Calculations on V4AgGaC2 [P-6m2] with r²SCAN yield a mean Bader basin volume (V) of 9.6 Å³, a mean Bader basin volume (Ag) of 19.6 Å³, a mean Bader basin volume (Ga) of 17.9 Å³ and a mean Bader basin volume (C) of 10.6 Å³. Calculations on EuSr₃N₂Cl₂ [No. 8] with r²SCAN yield a mean Bader basin volume (Sr) of 18.7 Å³, a mean Bader basin volume (Eu) of 20.7 Å³, a mean Bader basin volume (N) of 21.3 Å³ and a mean Bader basin volume (Cl) of 30.5 Å³. With r²SCAN+rVV10, we obtain for C₃₂H₃₄ [No. 2] a mean Bader basin volume (C) of 9.6 Å³ and a mean Bader basin volume (H) of 6.6 Å³. Calculations on MnVTa₂ [No. 123] with r²SCAN yield a mean Bader basin volume (Ta) of 16.6 Å³, a mean Bader basin volume (V) of 11.8 Å³ and a mean Bader basin volume (Mn) of 14.7 Å³.